Simulation summary

With SCAN, we obtain for cubic NaCsGeCl6 in F-43m a computed band gap of 1.93 eV.

With PW91, we obtain for Ag2S in P63/mmc a computed band gap of 0.00 eV. Experimentally, Ag2S (P21/c) has a band gap of 1.1 eV.

Calculations on an isolated sheet of Sn5S9Se (both in-plane lattice constants changed by +1%) with HSE06@PBE yield a computed band gap of 1.97 eV.

With HSE06@PBE, we obtain for rhombohedral PbBrI in R3m (+1.2% biaxial strain parallel to (0001)) a computed band gap of 3.09 eV.